[DFT-PBE] trigonal Zn4S3Se (P3m1): lattice constant a = 3.894 Å, lattice constant c = 12.76 Å
[DFT-PBEsol] cubic EuB6 (Pm-3m): lattice constant a = 4.127 Å, density = 5.124 g/cm³, mean distance to the nearest neighbour = 1.853 Å, shortest distance between two atoms = 1.657 Å [experiment: a = 4.178 Å (cubic, CsCl type), density 4.91 g/cm³ (cubic, 298 K)]
[DFT-PBE] monoclinic Sc3Ga2AlN6 (Cm), O_N (site 4 of 6), 1 in 18: lattice constant a = 11.58 Å, lattice constant b = 3.393 Å, lattice constant c = 7.805 Å, mean distance from the doped site to its 4 nearest neighbours = 2.124 Å, change in volume per atom = -0.692 %
[DFT-r2SCAN] tetragonal BaHfS3 (I4/mcm): lattice constant a = 6.951 Å, lattice constant c = 10.13 Å
[rev-vdW-DF2] PbHgS2 (R3m): lattice constant a = 4.087 Å, lattice constant c = 22.56 Å
[DFT-r2SCAN] monoclinic GeSi5N8 (Pm), O_N (site 8 of 8), 1 in 24: lattice constant a = 7.652 Å, lattice constant b = 2.958 Å, lattice constant c = 7.685 Å, mean distance from the doped site to its 3 nearest neighbours = 1.801 Å, change in volume per atom = 0.743 %
[DFT-PBE] tetragonal MoGe2: lattice constant a = 3.334 Å, lattice constant c = 8.285 Å [experiment: a = 3.31 Å (MoSi2 type, high-temperature phase)]
[DFT-PBEsol] trigonal ZrN (P-3m1), C_N, 1 in 18: lattice constant a = 3.177 Å, lattice constant c = 5.638 Å, mean distance from the doped site to its 6 nearest neighbours = 2.308 Å, change in volume per atom = 0.519 %